We ran rev-vdW-DF2 on pseudomorphic V on the (111) surface of fcc Co (remark: the same calculation in r2SCAN+rVV10 missed its lab check on wetting; a layer relaxed to another structure in this method) and found that its energy of the substrate-capped first monolayer relative to the uncapped overlayer, per film atom is -0.35 eV.
When a pseudomorphic Co film on Pd(110) is calculated with r2SCAN+rVV10 (remark: this method missed its lab check on wetting; the slab's magnetism may be an artefact), the energy of the substrate-capped first monolayer relative to the uncapped overlayer, per film atom is -0.09 eV.
When a pseudomorphic Fe film on Au(110) is calculated with rev-vdW-DF2 (remark: the same calculation in r2SCAN+rVV10 missed its lab check on wetting; a layer relaxed to another structure in this method; a form with a torn or sheared substrate is lower), the energy of the substrate-capped first monolayer relative to the uncapped overlayer, per film atom is -0.24 eV.
When a pseudomorphic Nb film on V(100) is calculated with rev-vdW-DF2 (remark: the same calculation in r2SCAN+rVV10 missed its lab check on wetting; a layer relaxed to another structure in this method), the energy of the substrate-capped first monolayer relative to the uncapped overlayer, per film atom is 0.60 eV.